At the r²SCAN level, an O atom (neighbours Ga at 1.90 Å (which has 4 O), In at 2.06 Å (4 O), In at 2.16 Å (5 O); 2.0 Å from the defect) at an O vacancy holding one H (charge -1; as H on metal; the missing O was bonded to 3 In and 1 Ga; nearest metals In at 1.9 Å, Ga at 2.1 Å, In at 2.1 Å, In at 2.6 Å and In at 3.3 Å) in indium gallium oxide (amorphous, 2 In per 1 Ga) (remark: such values missed their lab check; a learned potential made the glass; the structure isn't a minimum in HSE06; it may ionize in a larger cell; metals trap two of the electrons, and in HSE06 such forms are almost never as stable as charge +1; the sign means little, as η is near 1) shows a quadrupole coupling C_Q of ¹⁷O of -5.02 MHz and a field-gradient asymmetry η of 0.90.

According to HSE06 on r2SCAN geometries, an O atom (bonded to 1 In and 2 Ga; 3.78 Å from the defect) at interstitial H (charge -1; as H on metal; nearest metals Ga at 1.5 Å, Ga at 2.6 Å, Ga at 2.7 Å, In at 2.8 Å and Ga at 3.1 Å) in indium gallium oxide (amorphous, 1 In per 5 Ga) (remark: such values missed their lab check; a learned potential made the glass; usually not the lowest form at this charge; includes a lasting rearrangement of the glass) has a quadrupole coupling C_Q of ¹⁷O of 5.07 MHz.

According to r²SCAN, an O atom (bonded to 3 Ga; 2.56 Å from the defect) at interstitial H (charge -1; as H on metal; nearest metals Ga at 1.5 Å, Ga at 2.7 Å, Ga at 2.8 Å, Ga at 3.2 Å and Zn at 3.4 Å) in gallium zinc oxide (amorphous, 5 Ga per 1 Zn) (remark: such values missed their lab check; a learned potential made the glass; usually not the lowest form at this charge) has a quadrupole coupling C_Q of ¹⁷O of 6.88 MHz and a field-gradient asymmetry η of 0.26.

At the r²SCAN level, an O atom (bonded to 1 In and 3 Zn; 3.51 Å from the defect) at an O vacancy (charge +2; the missing O was bonded to 4 Zn; nearest metals Zn at 1.9 Å, Zn at 1.9 Å, Zn at 2.1 Å, Zn at 2.3 Å and Zn at 3.4 Å) in indium zinc oxide (amorphous, 1 In per 5 Zn) (remark: such values missed their lab check; a learned potential made the glass; includes a lasting rearrangement of the glass) shows a quadrupole coupling C_Q of ¹⁷O of -3.38 MHz and a field-gradient asymmetry η of 0.67.

According to r²SCAN, an O atom (bonded to 3 In; 3.56 Å from the defect) at an O vacancy (charge +2; the missing O was bonded to 1 In, 2 Ga and 1 Zn; nearest metals Zn at 2.4 Å, Ga at 2.5 Å, In at 2.8 Å, Ga at 2.9 Å and Ga at 3.5 Å) in amorphous phase of In-Ga-Zn-O with 3:2:1 cation stoichiometry (remark: such values missed their lab check; a learned potential made the glass; the sign means little, as η is near 1) has a quadrupole coupling C_Q of ¹⁷O of 5.65 MHz and a field-gradient asymmetry η of 0.94.

According to r²SCAN, an O atom (bonded to 1 In and 2 Ga; 2.68 Å from the defect) at interstitial H (charge -1; as H on metal; nearest metals Ga at 1.5 Å, Ga at 2.6 Å, Ga at 2.9 Å, In at 2.9 Å and Ga at 3.0 Å) in indium gallium oxide (amorphous, 1 In per 1 Ga) (remark: such values missed their lab check; a learned potential made the glass; usually not the lowest form at this charge; includes a lasting rearrangement of the glass) has a quadrupole coupling C_Q of ¹⁷O of 4.17 MHz and a field-gradient asymmetry η of 0.43.

According to HSE06 on r2SCAN geometries, an O atom (bonded to 4 Zn; 2.82 Å from the defect) at an O vacancy (charge +2; the missing O was bonded to 4 Zn; nearest metals Zn at 1.6 Å, Zn at 1.9 Å, Zn at 2.2 Å, Zn at 2.5 Å and Zn at 3.1 Å) in amorphous Ga-Zn oxide (Ga:Zn = 1:5) (remark: such values missed their lab check; a learned potential made the glass; includes a lasting rearrangement of the glass) has a quadrupole coupling C_Q of ¹⁷O of 3.44 MHz.

At the r²SCAN level, an O atom (bonded to 3 In and 1 Zn; to 2 In and 1 Zn without the defect; 3.00 Å from the defect) at an O vacancy (charge +2; the missing O was bonded to 4 In; nearest metals In at 2.4 Å, In at 2.4 Å, In at 2.5 Å, In at 2.6 Å and Zn at 3.7 Å) in indium zinc oxide (amorphous, 5 In per 1 Zn) (remark: such values missed their lab check; a learned potential made the glass; the sign means little, as η is near 1) shows a quadrupole coupling C_Q of ¹⁷O of -2.74 MHz and a field-gradient asymmetry η of 0.99.

According to LAK on r2SCAN geometries, an O atom (neighbours Ga at 1.88 Å (which has 4 O), Ga at 1.91 Å (4 O), Ga at 1.91 Å (4 O); 2.65 Å from the defect) at interstitial H (charge -1; as H on metal; nearest metals Zn at 1.7 Å, Zn at 1.7 Å, Ga at 2.5 Å, Ga at 3.1 Å and Ga at 3.3 Å) in gallium zinc oxide (amorphous, 2 Ga per 1 Zn) (remark: such values missed their lab check; a learned potential made the glass; usually not the lowest form at this charge; includes a lasting rearrangement of the glass) has a quadrupole coupling C_Q of ¹⁷O of 5.97 MHz and a field-gradient asymmetry η of 0.31.

According to HSE06 on r2SCAN geometries, an O atom (bonded to 2 In and 2 Ga; 3.65 Å from the defect) at interstitial H (charge +1; as a hydroxyl; nearest metals Ga at 2.4 Å, Ga at 2.4 Å, Ga at 2.7 Å, In at 3.1 Å and Ga at 3.1 Å) in amorphous phase of In-Ga-Zn-O with 1:4:1 cation stoichiometry (remark: such values missed their lab check; a learned potential made the glass) has a quadrupole coupling C_Q of ¹⁷O of -2.88 MHz.

According to r²SCAN, an O atom (bonded to 1 In, 1 Ga and 1 Zn at 1.84 to 2.18 Å) in amorphous phase of In-Ga-Zn-O with 2:1:3 cation stoichiometry (defect-free, quenched sample 7) (remark: such values missed their lab check; a learned potential made the glass) has a quadrupole coupling C_Q of ¹⁷O of -4.21 MHz and a field-gradient asymmetry η of 0.42.

At the r²SCAN level, an O atom (bonded to 2 Ga and 1 Zn at 1.83 to 2.03 Å) (the lower in coupling of 2 such) in amorphous Ga-Zn oxide (Ga:Zn = 1:1) (defect-free, quenched sample 6) (remark: such values missed their lab check; a learned potential made the glass; the sign means little, as η is near 1) shows a quadrupole coupling C_Q of ¹⁷O of 4.58 MHz and a field-gradient asymmetry η of 0.94.

At the LAK on r2SCAN geometries level, an O atom (bonded to 1 In, 2 Ga and 1 Zn; 3.54 Å from the defect) at interstitial H (charge -1; as H on metal; nearest metals Zn at 1.6 Å, Zn at 1.8 Å, Ga at 2.5 Å, Zn at 3.1 Å and In at 3.2 Å) in amorphous phase of In-Ga-Zn-O with 1:3:6 cation stoichiometry (remark: such values missed their lab check; a learned potential made the glass; usually not the lowest form at this charge) shows a quadrupole coupling C_Q of ¹⁷O of -1.38 MHz.

At the r²SCAN level, an O atom (bonded to 2 In and 1 Zn at 1.91 to 2.12 Å) in amorphous In-Ga-Zn oxide (In:Ga:Zn = 5:1:6) (defect-free, quenched sample 7) (remark: such values missed their lab check; a learned potential made the glass) shows a quadrupole coupling C_Q of ¹⁷O of 5.31 MHz and a field-gradient asymmetry η of 0.22.

According to r²SCAN, an O atom (neighbours In at 2.09 Å (which has 5 O), In at 2.10 Å (5 O), In at 2.13 Å (5 O), In at 2.26 Å (5 O); 2.72 Å from the defect) at an O vacancy (charge 0; the missing O was bonded to 3 In and 2 Zn; nearest metals In at 1.5 Å, In at 2.3 Å, In at 2.4 Å, Zn at 2.4 Å and Zn at 2.5 Å) in amorphous In-Ga-Zn oxide (In:Ga:Zn = 4:1:1) (remark: such values missed their lab check; a learned potential made the glass) has a quadrupole coupling C_Q of ¹⁷O of 2.84 MHz and a field-gradient asymmetry η of 0.20.

According to LAK on r2SCAN geometries, an O atom (bonded to 1 In and 3 Zn; 3.67 Å from the defect) at an O vacancy holding one H (charge +1; as H on metal; the missing O was bonded to 1 In and 3 Zn; nearest metals Zn at 1.9 Å, Zn at 1.9 Å, In at 2.4 Å, Zn at 2.8 Å and In at 3.0 Å) in indium zinc oxide (amorphous, 1 In per 2 Zn) (remark: such values missed their lab check; a learned potential made the glass; includes a lasting rearrangement of the glass) has a quadrupole coupling C_Q of ¹⁷O of 2.19 MHz.

According to HSE06 on r2SCAN geometries, an O atom (bonded to 3 In and 1 Zn; 3.17 Å from the defect) at an O vacancy with one H 3.3 Å away (charge -1; as H on metal; the missing O was bonded to 3 In and 1 Zn; the metals nearest to the vacant site are In at 1.8 Å, In at 1.9 Å, In at 2.0 Å, In at 3.4 Å and In at 3.5 Å) in amorphous In-Zn oxide (In:Zn = 2:1) (remark: such values missed their lab check; a learned potential made the glass; metals trap two of the electrons, and in HSE06 such forms are almost never as stable as charge +1; the sign means little, as η is near 1) has a quadrupole coupling C_Q of ¹⁷O of 4.11 MHz.

At the HSE06 on r2SCAN geometries level, an O atom (bonded to 2 In, 1 Ga and 1 Zn; 3.71 Å from the defect) at an O vacancy holding one H (charge -1; as H on metal; the missing O was bonded to 1 In, 1 Ga and 1 Zn; nearest metals Zn at 1.7 Å, Ga at 1.9 Å, In at 2.6 Å, Ga at 3.0 Å and Ga at 3.4 Å) in amorphous phase of In-Ga-Zn-O with 1:2:1 cation stoichiometry (remark: such values missed their lab check; a learned potential made the glass; it may ionize in a larger cell; metals trap two of the electrons, and in HSE06 such forms are almost never as stable as charge +1) shows a quadrupole coupling C_Q of ¹⁷O of 4.17 MHz.

At the HSE06 on r2SCAN geometries level, an O atom (bonded to 2 In and 2 Ga; 2.50 Å from the defect) at an O vacancy holding one H (charge -1; as H on metal; the missing O was bonded to 3 In and 1 Ga; nearest metals Ga at 1.8 Å, In at 2.2 Å, In at 2.4 Å, In at 2.7 Å and Ga at 2.8 Å) in amorphous In-Ga oxide (In:Ga = 1:2) (remark: such values missed their lab check; a learned potential made the glass; metals trap two of the electrons, and in HSE06 such forms are almost never as stable as charge +1; includes a lasting rearrangement of the glass) shows a quadrupole coupling C_Q of ¹⁷O of 3.49 MHz.

At the HSE06 on r2SCAN geometries level, an O atom (bonded to 2 In and 1 Ga; 3.61 Å from the defect) at an O vacancy with one H 2.2 Å away (charge -1; as H on metal; the missing O was bonded to 2 In and 1 Zn; the metals nearest to the vacant site are Zn at 1.7 Å, In at 2.0 Å, In at 2.4 Å, Zn at 2.9 Å and Ga at 3.5 Å) in amorphous phase of In-Ga-Zn-O with 2:1:2 cation stoichiometry (remark: such values missed their lab check; a learned potential made the glass; metals trap two of the electrons, and in HSE06 such forms are almost never as stable as charge +1) shows a quadrupole coupling C_Q of ¹⁷O of 4.93 MHz.

According to HSE06 on r2SCAN geometries, an O atom (bonded to 3 Ga at 1.83 to 2.01 Å) (the 5th highest in coupling of 5 such) in amorphous Ga2O3 (defect-free, quenched sample 6) (remark: such values missed their lab check; a learned potential made the glass) has a quadrupole coupling C_Q of ¹⁷O of 4.73 MHz.

According to r²SCAN, an O atom (bonded to 2 In and 2 Ga; 3.58 Å from the defect) at an O vacancy holding two H (charge 0; as two H on metals; the missing O was bonded to 4 In; nearest metals In at 2.1 Å, In at 2.2 Å, In at 2.5 Å, In at 2.5 Å and Ga at 3.6 Å) in amorphous In-Ga-Zn oxide (In:Ga:Zn = 3:1:2) (remark: such values missed their lab check; a learned potential made the glass) has a quadrupole coupling C_Q of ¹⁷O of 3.80 MHz and a field-gradient asymmetry η of 0.48.

According to HSE06 on r2SCAN geometries, an O atom (bonded to 1 Ga and 3 Zn at 1.83 to 2.26 Å) in gallium zinc oxide (amorphous, 1 Ga per 2 Zn) (defect-free, quenched sample 4) (remark: such values missed their lab check; a learned potential made the glass; the sign means little, as η is near 1) has a quadrupole coupling C_Q of ¹⁷O of 3.89 MHz.

According to LAK on r2SCAN geometries, an O atom (bonded to 2 In and 1 Zn; 2.88 Å from the defect) at an O vacancy (charge +2; the missing O was bonded to 2 Ga and 1 Zn; nearest metals Ga at 2.0 Å, Zn at 2.1 Å, Zn at 2.7 Å, Ga at 3.2 Å and Ga at 3.2 Å) in amorphous phase of In-Ga-Zn-O with 2:3:1 cation stoichiometry (remark: such values missed their lab check; a learned potential made the glass; includes a lasting rearrangement of the glass) has a quadrupole coupling C_Q of ¹⁷O of 5.97 MHz.

At the LAK on r2SCAN geometries level, an O atom (bonded to 1 In and 3 Zn; 2.69 Å from the defect) at interstitial H (charge -1; as H on metal; nearest metals Zn at 1.6 Å, Zn at 1.7 Å, Zn at 2.0 Å, Zn at 2.6 Å and Zn at 3.4 Å) in amorphous In-Zn oxide (In:Zn = 1:3) (remark: such values missed their lab check; a learned potential made the glass; usually not the lowest form at this charge) shows a quadrupole coupling C_Q of ¹⁷O of -2.09 MHz.

According to HSE06 on r2SCAN geometries, an O atom (bonded to 1 In, 1 Ga and 1 Zn; 2.25 Å from the defect) at interstitial H (charge +1; as a hydroxyl; nearest metals Ga at 2.4 Å, In at 2.6 Å, Zn at 2.7 Å, Ga at 2.9 Å and Zn at 3.4 Å) in low-density amorphous structure of InGaZnO4 at 5.24 grams per cubic centimetre (remark: such values missed their lab check; a learned potential made the glass) has a quadrupole coupling C_Q of ¹⁷O of 5.45 MHz.

According to HSE06 on r2SCAN geometries, an O atom (bonded to 2 In and 1 Ga; 2.57 Å from the defect) (the lower in coupling of 2 such) at interstitial H (charge +1; as a hydroxyl; nearest metals In at 2.7 Å, In at 2.7 Å, In at 2.8 Å, Ga at 3.1 Å and In at 3.5 Å) in indium gallium oxide (amorphous, 3 In per 1 Ga) (remark: such values missed their lab check; a learned potential made the glass) has a quadrupole coupling C_Q of ¹⁷O of 4.00 MHz.